Relaxed structures from a DFT study of interstitial Au at the 30° Shockley partial in Si (Fd-3m)

They can include metastable forms and reference structures, such as a clean host or a free molecule. Learned potentials proposed many of the starting structures, and made any amorphous part.

The defect in the dipole's cell (AuSi576, charge -3), relaxed in r2SCAN:
577
Lattice="20.5541 -18.8822 0.9265 19.5229 18.8822 -0.7957 0 0 15.3992" pbc="T T T"
Si 11.985 9.034 -0.322
Si 27.563 9.82 -0.266
Si 16.489 5.889 -0.159
Si 25.375 6.666 -0.18
Si 25.357 9.016 -0.187
Si 14.225 9.817 -0.209
Si 14.25 12.185 -0.185
Si 21.008 2.739 -0.053
Si 16.543 3.533 -0.09
Si 23.217 3.528 -0.077
Si 23.163 5.881 -0.132
Si 18.715 6.669 -0.131
Si 18.698 9.025 -0.145
Si 20.922 9.806 -0.14
Si 20.934 12.163 -0.109
Si 23.155 12.948 -0.133
Si 16.494 12.957 -0.119
Si 23.193 15.304 -0.064
Si 16.557 15.317 -0.043
Si 18.8 16.107 -0.016
Si 12.382 -0.415 0.148
Si 18.909 -0.401 0.082
Si 14.552 0.388 0.075
Si 21.112 0.385 0.06
Si 19.049 -2.754 0.187
Si 25.746 -2.745 0.25
Si 12.428 -2.782 0.275
Si 28.082 -6.658 0.402
Si 10.288 -6.037 0.439
Si 10.288 -3.728 0.442
Si 30.32 -3.437 0.441
Si 30.314 -5.828 0.51
Si 8.047 -6.73 0.557
Si 5.878 -2.774 0.674
Si 32.587 -2.722 0.836
Si 5.958 -0.393 0.851
Si 3.795 0.408 0.941
Si 39.56 -0.408 1.071
Si 37.371 0.394 1.119
Si 4.068 2.764 1.165
Si 6.336 3.53 1.247
Si 32.799 -0.39 1.265
Si 6.38 5.896 1.323
Si 33.105 3.589 1.426
Si 33.126 5.93 1.475
Si 8.628 6.653 1.517
Si 28.696 6.705 1.601
Si 28.685 9.046 1.628
Si 10.872 9.847 1.578
Si 9.192 -0.625 1.722
Si 10.949 2.694 1.678
Si 30.898 2.841 1.658
Si 13.129 5.881 1.675
Si 26.498 5.887 1.733
Si 15.348 9.034 1.729
Si 24.247 9.797 1.746
Si 24.34 2.742 1.847
Si 13.171 3.519 1.759
Si 26.544 3.533 1.783
Si 19.832 5.881 1.802
Si 15.359 6.672 1.751
Si 22.05 6.663 1.793
Si 22.03 9.016 1.782
Si 17.581 9.812 1.777
Si 24.251 12.147 1.774
Si 17.601 12.171 1.807
Si 19.832 12.953 1.826
Si 28.814 -0.378 1.948
Si 24.451 0.388 1.95
Si 17.669 2.742 1.856
Si 19.886 3.526 1.861
Si 19.888 15.31 1.9
Si 22.114 16.105 1.885
Si 15.596 -0.404 2.046
Si 22.251 -0.402 1.984
Si 11.251 0.368 2.045
Si 17.799 0.39 2.005
Si 17.962 -16.118 2.094
Si 20.188 -15.322 2.079
Si 20.176 -3.54 2.12
Si 15.729 -2.758 2.137
Si 22.391 -2.754 2.124
Si 20.24 -12.965 2.153
Si 15.815 -12.168 2.204
Si 22.47 -12.18 2.172
Si 15.82 -9.818 2.233
Si 22.488 -9.821 2.203
Si 18.037 -9.033 2.198
Si 24.72 -9.04 2.249
Si 18.016 -6.68 2.188
Si 24.707 -6.679 2.228
Si 13.573 -5.912 2.25
Si 20.232 -5.894 2.178
Si 13.531 -3.558 2.201
Si 26.895 -3.523 2.214
Si 11.384 -9.071 2.348
Si 26.936 -5.885 2.301
Si 9.173 -2.885 2.333
Si 29.12 -2.699 2.298
Si 30.875 0.588 2.322
Si 29.198 -9.847 2.4
Si 11.376 -6.731 2.374
Si 31.444 -6.654 2.463
Si 6.94 -5.957 2.499
Si 6.963 -3.618 2.548
Si 33.695 -5.902 2.662
Si 33.747 -3.54 2.736
Si 7.262 0.364 2.701
Si 36.014 -2.771 2.818
Si 2.728 -0.408 2.861
Si 0.54 0.397 2.912
Si 36.287 -0.417 3.033
Si 34.121 0.393 3.124
Si 7.482 2.706 3.155
Si 34.197 2.766 3.308
Si 32.022 6.709 3.419
Si 9.752 3.436 3.536
Si 29.788 3.706 3.544
Si 9.752 5.827 3.474
Si 29.78 6.016 3.54
Si 11.986 9.033 3.53
Si 11.986 6.654 3.575
Si 14.225 9.817 3.645
Si 27.576 9.81 3.578
Si 14.311 2.734 3.724
Si 27.646 2.76 3.715
Si 16.484 5.885 3.691
Si 23.172 5.882 3.715
Si 18.711 6.667 3.719
Si 25.384 6.671 3.664
Si 18.697 9.024 3.704
Si 25.362 9.021 3.66
Si 20.923 9.807 3.71
Si 14.247 12.185 3.671
Si 20.941 12.164 3.739
Si 23.164 12.95 3.715
Si 16.49 12.958 3.736
Si 21.014 2.742 3.794
Si 16.535 3.527 3.762
Si 23.223 3.528 3.768
Si 16.551 15.317 3.814
Si 23.217 15.307 3.782
Si 18.792 16.106 3.84
Si 18.943 -0.399 3.924
Si 25.511 -0.398 3.917
Si 21.143 0.389 3.904
Si 27.686 0.393 3.854
Si 21.279 -16.116 3.996
Si 16.881 -15.315 4.044
Si 23.521 -15.322 4.024
Si 19.055 -2.752 4.035
Si 14.442 0.385 3.954
Si 16.917 -12.96 4.112
Si 23.579 -12.963 4.1
Si 19.137 -12.174 4.088
Si 19.147 -9.818 4.12
Si 21.371 -9.035 4.125
Si 21.351 -6.679 4.111
Si 16.904 -5.897 4.114
Si 23.576 -5.898 4.138
Si 16.849 -3.544 4.061
Si 23.522 -3.542 4.07
Si 12.421 -2.778 4.131
Si 25.741 -2.744 4.106
Si 12.232 -0.432 4.053
Si 25.821 -12.187 4.165
Si 12.506 -9.841 4.244
Si 25.845 -9.819 4.187
Si 14.712 -9.035 4.168
Si 14.695 -6.686 4.163
Si 28.084 -9.033 4.299
Si 28.088 -6.653 4.251
Si 10.245 -5.917 4.295
Si 10.229 -3.555 4.306
Si 30.336 -3.442 4.285
Si 8.044 -6.726 4.406
Si 30.326 -5.83 4.35
Si 5.92 -2.794 4.517
Si 32.623 -2.722 4.65
Si 6.141 -0.431 4.64
Si 3.935 0.39 4.747
Si 30.907 0.632 4.777
Si 32.973 -0.387 5.019
Si 39.505 -0.408 4.953
Si 37.313 0.392 5.008
Si 4.088 2.755 5.005
Si 6.351 3.52 5.081
Si 6.389 5.889 5.164
Si 33.128 3.616 5.252
Si 33.136 5.952 5.324
Si 30.922 2.884 5.391
Si 8.633 6.652 5.362
Si 10.871 9.85 5.428
Si 10.922 2.679 5.544
Si 13.12 5.871 5.528
Si 28.684 6.731 5.495
Si 28.681 9.064 5.5
Si 13.156 3.503 5.614
Si 26.531 3.545 5.634
Si 19.833 5.882 5.649
Si 26.49 5.898 5.589
Si 15.353 6.663 5.602
Si 22.051 6.663 5.639
Si 15.347 9.026 5.579
Si 22.03 9.015 5.63
Si 17.582 9.807 5.626
Si 24.246 9.796 5.595
Si 24.247 12.144 5.627
Si 28.964 -0.35 5.719
Si 17.673 2.744 5.702
Si 24.332 2.746 5.704
Si 19.889 3.528 5.708
Si 17.605 12.167 5.654
Si 19.837 12.952 5.673
Si 19.897 15.31 5.744
Si 22.126 16.106 5.727
Si 17.818 0.392 5.828
Si 24.428 0.393 5.834
Si 20.184 -15.321 5.936
Si 15.625 -0.404 5.852
Si 22.234 -0.402 5.856
Si 17.956 -16.119 5.952
Si 20.238 -12.963 6.006
Si 22.467 -12.175 6.025
Si 18.04 -9.028 6.05
Si 18.016 -6.676 6.042
Si 20.232 -5.893 6.031
Si 13.538 -3.56 6.049
Si 20.174 -3.539 5.972
Si 15.733 -2.757 5.979
Si 22.388 -2.754 5.977
Si 11.099 0.348 5.994
Si 15.824 -12.156 6.051
Si 15.824 -9.808 6.084
Si 22.489 -9.815 6.053
Si 24.723 -9.032 6.101
Si 24.715 -6.669 6.077
Si 13.578 -5.912 6.092
Si 26.948 -5.873 6.15
Si 26.913 -3.506 6.065
Si 29.148 -2.682 6.139
Si 29.199 -9.847 6.249
Si 11.385 -9.07 6.173
Si 11.38 -6.734 6.176
Si 31.438 -6.649 6.316
Si 9.147 -2.874 6.311
Si 6.935 -5.961 6.354
Si 6.947 -3.624 6.428
Si 33.685 -5.89 6.513
Si 33.724 -3.521 6.594
Si 35.992 -2.764 6.671
Si 2.789 -0.407 6.657
Si 0.597 0.396 6.718
Si 7.102 0.393 6.654
Si 36.17 -0.4 6.918
Si 9.151 -0.621 6.967
Si 33.965 0.417 7.016
Si 7.454 2.724 7.025
Si 34.16 2.781 7.158
Si 9.745 5.834 7.328
Si 32.023 6.719 7.27
Si 9.737 3.446 7.393
Si 29.831 3.585 7.369
Si 29.813 5.933 7.38
Si 11.982 6.655 7.426
Si 11.986 9.034 7.378
Si 27.561 9.826 7.432
Si 16.49 5.889 7.541
Si 25.372 6.673 7.517
Si 25.355 9.021 7.511
Si 14.225 9.817 7.491
Si 14.25 12.185 7.514
Si 27.821 0.419 7.648
Si 14.324 2.735 7.57
Si 21.006 2.74 7.646
Si 27.65 2.77 7.553
Si 16.543 3.533 7.61
Si 23.214 3.53 7.622
Si 23.162 5.882 7.567
Si 18.715 6.669 7.569
Si 18.699 9.025 7.554
Si 20.924 9.806 7.56
Si 20.936 12.163 7.591
Si 23.156 12.947 7.567
Si 16.495 12.956 7.579
Si 23.197 15.303 7.636
Si 25.612 -0.39 7.735
Si 16.554 15.315 7.655
Si 18.8 16.106 7.681
Si 21.294 -16.117 7.839
Si 12.382 -0.415 7.848
Si 18.905 -0.4 7.782
Si 14.551 0.389 7.775
Si 21.107 0.386 7.761
Si 16.863 -15.32 7.895
Si 23.534 -15.324 7.864
Si 23.585 -12.964 7.943
Si 19.132 -12.176 7.94
Si 16.841 -3.541 7.913
Si 23.529 -3.534 7.918
Si 19.047 -2.753 7.886
Si 16.909 -12.962 7.963
Si 25.827 -12.192 8.01
Si 19.148 -9.819 7.97
Si 25.847 -9.823 8.035
Si 14.707 -9.035 8.019
Si 21.372 -9.033 7.976
Si 14.685 -6.686 8.016
Si 21.357 -6.676 7.961
Si 16.896 -5.894 7.966
Si 23.582 -5.892 7.987
Si 12.428 -2.782 7.975
Si 25.753 -2.74 7.954
Si 12.492 -9.818 8.096
Si 28.084 -9.034 8.149
Si 28.085 -6.653 8.104
Si 10.289 -6.037 8.139
Si 10.289 -3.728 8.142
Si 30.32 -3.435 8.147
Si 30.319 -5.826 8.206
Si 8.046 -6.726 8.257
Si 5.881 -2.776 8.374
Si 32.595 -2.709 8.521
Si 5.963 -0.395 8.55
Si 3.802 0.408 8.639
Si 39.563 -0.408 8.761
Si 37.373 0.395 8.807
Si 32.83 -0.364 8.942
Si 4.07 2.764 8.865
Si 6.338 3.53 8.947
Si 6.381 5.896 9.022
Si 33.112 3.607 9.123
Si 33.131 5.946 9.174
Si 8.628 6.654 9.216
Si 30.894 2.898 9.318
Si 28.687 6.729 9.306
Si 28.681 9.063 9.332
Si 10.872 9.849 9.277
Si 9.193 -0.626 9.423
Si 10.95 2.694 9.377
Si 13.129 5.881 9.375
Si 26.493 5.901 9.43
Si 15.348 9.035 9.429
Si 24.247 9.798 9.447
Si 24.337 2.745 9.546
Si 13.171 3.519 9.459
Si 26.535 3.549 9.481
Si 19.832 5.881 9.502
Si 15.359 6.673 9.451
Si 22.05 6.664 9.493
Si 22.03 9.017 9.482
Si 17.582 9.812 9.476
Si 24.251 12.147 9.475
Si 17.601 12.171 9.507
Si 19.832 12.953 9.525
Si 28.826 -0.361 9.641
Si 24.459 0.39 9.644
Si 17.669 2.743 9.556
Si 19.886 3.527 9.561
Si 19.887 15.31 9.599
Si 22.114 16.105 9.583
Si 15.594 -0.404 9.746
Si 22.255 -0.4 9.677
Si 11.251 0.368 9.746
Si 17.796 0.39 9.705
Si 17.966 -16.118 9.792
Si 20.192 -15.321 9.778
Si 20.175 -3.537 9.817
Si 15.729 -2.757 9.837
Si 22.389 -2.752 9.821
Si 20.242 -12.964 9.853
Si 15.82 -12.159 9.903
Si 22.472 -12.179 9.871
Si 15.823 -9.811 9.933
Si 22.489 -9.819 9.902
Si 18.039 -9.029 9.898
Si 24.722 -9.037 9.949
Si 18.018 -6.677 9.887
Si 24.71 -6.675 9.928
Si 20.234 -5.892 9.878
Si 13.532 -3.557 9.901
Si 26.898 -3.516 9.919
Si 30.899 0.642 9.87
Si 13.573 -5.909 9.95
Si 26.94 -5.88 10.003
Si 9.175 -2.886 10.034
Si 29.122 -2.688 10.007
Si 29.198 -9.846 10.1
Si 11.385 -9.066 10.05
Si 11.377 -6.728 10.076
Si 31.442 -6.651 10.164
Si 6.941 -5.958 10.202
Si 6.965 -3.619 10.25
Si 33.691 -5.894 10.357
Si 33.73 -3.529 10.438
Si 7.263 0.363 10.402
Si 36.005 -2.771 10.513
Si 2.732 -0.408 10.555
Si 0.546 0.397 10.602
Si 36.295 -0.417 10.721
Si 34.13 0.378 10.797
Si 7.482 2.705 10.855
Si 34.193 2.757 10.997
Si 32.024 6.71 11.121
Si 9.752 3.436 11.236
Si 29.784 3.717 11.221
Si 9.752 5.828 11.174
Si 29.78 6.024 11.235
Si 11.986 9.035 11.229
Si 11.986 6.655 11.274
Si 14.223 9.822 11.343
Si 27.576 9.81 11.287
Si 14.311 2.734 11.424
Si 27.641 2.776 11.403
Si 16.484 5.885 11.391
Si 23.171 5.882 11.416
Si 18.711 6.667 11.419
Si 25.383 6.673 11.367
Si 18.697 9.024 11.404
Si 25.362 9.023 11.362
Si 20.923 9.807 11.41
Si 14.243 12.192 11.371
Si 20.94 12.165 11.439
Si 23.163 12.95 11.415
Si 16.489 12.958 11.434
Si 27.695 0.416 11.544
Si 21.015 2.741 11.494
Si 16.536 3.527 11.462
Si 23.223 3.528 11.47
Si 16.544 15.316 11.513
Si 23.215 15.308 11.481
Si 18.787 16.107 11.536
Si 18.944 -0.399 11.621
Si 25.521 -0.391 11.608
Si 21.145 0.388 11.598
Si 21.28 -16.116 11.696
Si 16.878 -15.319 11.739
Si 23.522 -15.322 11.723
Si 19.055 -2.752 11.734
Si 14.442 0.385 11.655
Si 16.915 -12.963 11.81
Si 23.579 -12.963 11.799
Si 19.136 -12.176 11.787
Si 19.147 -9.819 11.819
Si 21.37 -9.035 11.824
Si 21.352 -6.678 11.81
Si 16.905 -5.896 11.814
Si 23.576 -5.895 11.837
Si 16.85 -3.544 11.761
Si 23.519 -3.538 11.765
Si 12.421 -2.777 11.832
Si 25.735 -2.738 11.805
Si 12.232 -0.432 11.754
Si 25.821 -12.187 11.865
Si 12.508 -9.84 11.945
Si 25.845 -9.819 11.887
Si 14.713 -9.034 11.868
Si 14.695 -6.685 11.863
Si 28.084 -9.032 11.999
Si 28.088 -6.653 11.953
Si 10.245 -5.917 11.998
Si 10.23 -3.555 12.007
Si 30.329 -3.44 11.994
Si 8.044 -6.726 12.111
Si 30.326 -5.829 12.053
Si 5.919 -2.794 12.217
Si 6.138 -0.431 12.34
Si 30.94 0.603 12.321
Si 32.615 -2.72 12.364
Si 3.931 0.39 12.446
Si 39.513 -0.407 12.642
Si 32.992 -0.396 12.705
Si 37.326 0.394 12.697
Si 4.087 2.755 12.704
Si 6.351 3.52 12.78
Si 33.124 3.593 12.949
Si 6.389 5.889 12.863
Si 30.922 2.843 13.041
Si 33.135 5.934 13.022
Si 8.633 6.652 13.061
Si 10.871 9.852 13.127
Si 10.922 2.679 13.244
Si 13.12 5.871 13.228
Si 28.692 6.71 13.204
Si 28.685 9.049 13.205
Si 13.155 3.504 13.314
Si 26.533 3.543 13.335
Si 19.834 5.882 13.349
Si 26.491 5.895 13.289
Si 15.353 6.665 13.301
Si 22.052 6.663 13.34
Si 15.346 9.028 13.277
Si 22.029 9.015 13.33
Si 17.581 9.808 13.325
Si 24.246 9.795 13.297
Si 24.247 12.144 13.328
Si 28.997 -0.366 13.418
Si 17.674 2.744 13.402
Si 24.334 2.744 13.403
Si 19.89 3.527 13.408
Si 17.603 12.168 13.354
Si 19.835 12.953 13.372
Si 19.892 15.311 13.442
Si 22.122 16.107 13.425
Si 22.235 -0.403 13.55
Si 17.821 0.391 13.527
Si 24.428 0.391 13.527
Si 17.953 -16.119 13.65
Si 20.181 -15.321 13.634
Si 15.627 -0.405 13.552
Si 20.236 -12.964 13.705
Si 15.821 -12.164 13.75
Si 22.466 -12.176 13.724
Si 18.038 -9.031 13.75
Si 18.015 -6.679 13.741
Si 20.231 -5.894 13.73
Si 13.538 -3.562 13.749
Si 20.173 -3.54 13.671
Si 15.734 -2.758 13.679
Si 22.387 -2.755 13.675
Si 11.098 0.349 13.694
Si 15.822 -9.815 13.783
Si 22.487 -9.817 13.753
Si 24.72 -9.035 13.8
Si 24.711 -6.673 13.777
Si 13.578 -5.914 13.793
Si 26.941 -5.878 13.85
Si 26.901 -3.514 13.756
Si 29.132 -2.698 13.843
Si 29.199 -9.847 13.948
Si 11.385 -9.074 13.875
Si 11.38 -6.736 13.877
Si 31.438 -6.648 14.02
Si 9.146 -2.873 14.011
Si 6.934 -5.96 14.057
Si 6.945 -3.623 14.129
Si 33.685 -5.885 14.217
Si 33.725 -3.514 14.304
Si 35.996 -2.761 14.373
Si 2.781 -0.405 14.357
Si 0.588 0.396 14.42
Si 7.098 0.393 14.355
Si 36.204 -0.4 14.611
Si 9.149 -0.62 14.666
Si 33.993 0.391 14.732
Si 7.453 2.724 14.725
Au 31.023 -0.041 14.921
Si 34.153 2.758 14.862
Si 9.745 5.834 15.027
Si 32.021 6.702 14.968
Si 9.736 3.446 15.092
Si 29.85 3.506 15.07
Si 29.824 5.876 15.081
Si 11.982 6.655 15.125
Si 27.649 2.745 15.25
Si 27.797 0.395 15.336
Si 14.325 2.734 15.27
Si 25.587 -0.396 15.438
Si 21.29 -16.117 15.539
Si 16.852 -15.328 15.596
Si 23.53 -15.325 15.563
Si 23.583 -12.966 15.643
Si 19.129 -12.18 15.639
Si 16.842 -3.544 15.613
Si 23.525 -3.539 15.617
Si 16.906 -12.97 15.663
Si 25.826 -12.194 15.709
Si 19.145 -9.823 15.67
Si 25.845 -9.825 15.734
Si 14.705 -9.042 15.718
Si 21.369 -9.037 15.675
Si 14.684 -6.691 15.715
Si 21.354 -6.68 15.66
Si 16.895 -5.898 15.666
Si 23.578 -5.896 15.687
Si 12.49 -9.831 15.795
Si 28.082 -9.036 15.847
